Os2ZrSn in Fm-3m by HSE06 → calculated band gap 1.11 eV
Y3C2 in P-3m1, #164 by anisotropic Eliashberg theory in r2SCAN → superconducting temperature by anisotropic Eliashberg theory in r2SCAN, with any correction for spin-orbit coupling 0.0 K
LiCuSi in P6_3/mmc, #194 by G₀W₀@r2SCAN → lifetime of electrons at 2 eV by G0W0 11.0 fs, inelastic mean free path of electrons at 2 eV by G0W0 9.2 nm, inelastic mean free path of electrons at 5 eV by G0W0 2.3 nm, lifetime of holes at 2 eV by G0W0 9.0 fs, inelastic mean free path of holes at 2 eV by G0W0 6.8 nm
NaCl-type InTe by r2SCAN+rVV10, from the optical spectrum → plasma energy of the free electrons 6.80 eV
Cs7Rb2AuO in Cmcm, #63, wavelength: 633, thickness: 10 by r2SCAN → contrast of the reflectance between polarisations at 633 nm 20 points, mean absorption of a small sphere in water from 400 to 700 nm 14.6 μm² per μm³, mean absorption of a small sphere in water from 700 to 1350 nm 42.9 μm² per μm³, mean ε2 of the transitions between bands from 800 to 2500 nm 5.1
Pt2Ga2O7 in C2/m, #12 by r2SCAN → density 8.20 g/cm³, energy above competing phases 18 meV/atom, cohesive energy 4.63 eV/atom
MgHBr in C2/m by r2SCAN+rVV10 → volume 18.5 Å³ per atom
La3Cu3BiAs3 (10-10) surface in R3c, #161 by r2SCAN (remark: may be polar) → surface energy 0.94 J/m²